DFT results

hybrid DFT (HSE06) gives an isolated sheet of ZrSnS₄ a theoretical bandgap energy of 1.19 eV.
DFT-PBEsol gives a monoclinic Ge₂BiSbTe₅(010) slab in No. 8 (6.2 Å thick) an ionization potential (IP) of 4.68 eV.